Calculated properties

We ran a mean-field microkinetic model on rev-vdW-DF2 (worse than guessing on published processes) on thermal ALD of TiAl on Al-terminated γ-TiAl(110) from Ti(CH3CH(CH3)O)4, then AlH(CH3)2 (doses: 10 Pa for 2 s then 100 Pa for 10 s, with 5 s purges) (remark: this model missed its lab check; the model has no sink for the precursor's carbon, so any that stays limits growth; saturation is unsure, as dense layers rebuild the surface; no growth of TiAl, with solid TiC favoured; that may be false, as this functional puts deposition too far uphill) and found that its net per-cycle Al growth at 100 °C is 0.00 atoms/nm² and its net per-cycle Ti growth at 100 °C is 0.00 atoms/nm². When thermal ALD of IrAl on Al/Ir-terminated IrAl(110) from Ir(C2H4)2Cp, then Al(N(CH3)2)3, then H2 (doses: 10 Pa for 2 s then 100 Pa for 10 s then 100 Pa for 10 s, with 5 s purges) is calculated with a mean-field microkinetic model on RPBE//rev-vdW-DF2 (worse than guessing on published processes) (remark: this model missed its lab check; the model has no sink for the precursor's carbon, so any that stays limits growth; no growth of IrAl, with solid AlN favoured; that may be false, as this functional puts deposition too far uphill), the net per-cycle Al growth at 200 °C is 0.00 atoms/nm², the net per-cycle Ir growth at 200 °C is 0.00 atoms/nm², the net per-cycle Al growth at 300 °C is 0.00 atoms/nm² and the net per-cycle Ir growth at 300 °C is 0.00 atoms/nm². When the TaI₅/AlH₃(N(CH₃)₃) thermal ALD process for Al₃Ta on Al-terminated Al₃Ta(110) (doses: 10 Pa for 2 s then 100 Pa for 10 s, with 5 s purges) is calculated with a mean-field microkinetic model on optB88-vdW//rev-vdW-DF2 (worse than guessing on published processes) (remark: this model missed its lab check; growth from the precursor alone may be false; some by-products' volatility is assumed; saturation is unsure, as dense layers rebuild the surface; no growth of Al3Ta; that may be false, as this functional puts deposition too far uphill; the co-reactant alone keeps depositing its own metal; not yet steady), the net per-cycle Al growth at 100 °C is 0.27 atoms/nm² and the net per-cycle Ta growth at 100 °C is 0.0081 atoms/nm². When the thermal ALD recipe for NiAl that doses Ni(acac)2 first, Al(CH₃)₃ second and H₂ last onto (110)-oriented, Al/Ni-terminated NiAl (doses: 10 Pa for 2 s then 100 Pa for 10 s then 100 Pa for 10 s, with 5 s purges, acac: acetylacetonate) is calculated with a mean-field microkinetic model on RPBE//rev-vdW-DF2 (worse than guessing on published processes) (remark: this model missed its lab check; the model has no sink for the precursor's carbon, so any that stays limits growth; saturation is unsure, as dense layers rebuild the surface; no growth of NiAl, with solid C favoured; that may be false, as this functional puts deposition too far uphill), the net per-cycle Al growth at 200 °C is 0.00 atoms/nm² and the net per-cycle Ni growth at 200 °C is 0.00 atoms/nm². We ran a mean-field microkinetic model on rev-vdW-DF2 (worse than guessing on published processes) on thermal AB-cycle ALD of Al₃Ti (A = Ti(CH₃)Cl₃, B = Al(C₂H₅)₃) on Al-terminated Al₃Ti(110) (doses: 10 Pa for 2 s then 100 Pa for 10 s, with 5 s purges) (remark: this model missed its lab check; the model has no sink for the precursor's carbon, so any that stays limits growth; saturation is unsure, as dense layers rebuild the surface; growth, with solid C favoured; the co-reactant alone keeps depositing its own metal) and found that its net per-cycle Al growth at 400 °C is 4.9 atoms/nm² and its net per-cycle Ti growth at 400 °C is 1.0 atoms/nm². We ran a mean-field microkinetic model on r2SCAN+rVV10//rev-vdW-DF2 (worse than guessing on published processes) on Al₃Sc thermal ALD on Al/Sc-terminated Al₃Sc(111) using ScCl₃ followed by Al(CH₃CH(CH₂)CH₃)3 (doses: 10 Pa for 2 s then 100 Pa for 10 s, with 5 s purges) (remark: this model missed its lab check; the cycles deposit an excess of the co-reactant's metal, with solid C favoured; the co-reactant alone keeps depositing its own metal) and found that its net per-cycle Al growth at 300 °C is 830 atoms/nm², its net per-cycle Sc growth at 300 °C is 0.0053 atoms/nm², its net per-cycle Al growth at 400 °C is 41000 atoms/nm² and its net per-cycle Sc growth at 400 °C is 0.047 atoms/nm². We ran a mean-field microkinetic model on RPBE//rev-vdW-DF2 (worse than guessing on published processes) on thermal ALD of RhAl on Al/Rh-terminated RhAl(110) from Rh(CH2CHCH2)3, then AlI3, then H2 (doses: 10 Pa for 2 s then 100 Pa for 10 s then 100 Pa for 10 s, with 5 s purges) (remark: this model missed its lab check; the model has no sink for the precursor's carbon, so any that stays limits growth; no growth of RhAl; that may be false, as this functional puts deposition too far uphill) and found that its net per-cycle Al growth at 400 °C is 0.00 atoms/nm² and its net per-cycle Rh growth at 400 °C is 0.00 atoms/nm². We ran a mean-field microkinetic model on RPBE//rev-vdW-DF2 (worse than guessing on published processes) on thermal ALD of CuAl2 on Al-terminated θ-CuAl2(001) from Cu(P(CH3)3)Cp, then AlI3, then H2 (doses: 10 Pa for 2 s then 100 Pa for 10 s then 100 Pa for 10 s, with 5 s purges) (remark: this model missed its lab check; the precursor already loosens a ligand as it lands; the model has no sink for the precursor's carbon, so any that stays limits growth; saturation is unsure, as dense layers rebuild the surface; no growth of CuAl2, with solid C favoured; that may be false, as this functional puts deposition too far uphill; not yet steady) and found that its net per-cycle Al growth at 200 °C is 0.00 atoms/nm², its net per-cycle Cu growth at 200 °C is 0.14 atoms/nm², its net per-cycle Al growth at 300 °C is -0.034 atoms/nm² and its net per-cycle Cu growth at 300 °C is -0.037 atoms/nm². We ran a mean-field microkinetic model on optB88-vdW//rev-vdW-DF2 (worse than guessing on published processes) on thermal ALD of RuAl on Al-terminated RuAl(100) from RuCp2, then Al(CH3)2Cl, then H2 (doses: 10 Pa for 2 s then 100 Pa for 10 s then 100 Pa for 10 s, with 5 s purges) (remark: this model missed its lab check; the model has no sink for the precursor's carbon, so any that stays limits growth; no growth of RuAl, with solid C favoured; that may be false, as this functional puts deposition too far uphill) and found that its net per-cycle Al growth at 100 °C is 0.00 atoms/nm², its net per-cycle Ru growth at 100 °C is 0.00 atoms/nm², its net per-cycle Al growth at 300 °C is 0.00 atoms/nm², its net per-cycle Ru growth at 300 °C is 0.00 atoms/nm², its net per-cycle Al growth at 400 °C is 0.016 atoms/nm² and its net per-cycle Ru growth at 400 °C is 0.0078 atoms/nm². When the thermal ALD cycle Co(CH₂CHCH₂)(CO)₃ → purge → AlCl₃ → purge → H₂ → purge for CoAl on the Al/Co-terminated (110) surface of CoAl (doses: 10 Pa for 2 s then 100 Pa for 10 s then 100 Pa for 10 s, with 5 s purges) is calculated with a mean-field microkinetic model on rev-vdW-DF2 (worse than guessing on published processes) (remark: this model missed its lab check; growth from the precursor alone may be false; the model has no sink for the precursor's carbon, so any that stays limits growth; self-limited growth, off the film's composition, with solid Al2O3 favoured; not yet steady), the net per-cycle Al growth at 100 °C is -0.024 atoms/nm² and the net per-cycle Co growth at 100 °C is 0.22 atoms/nm².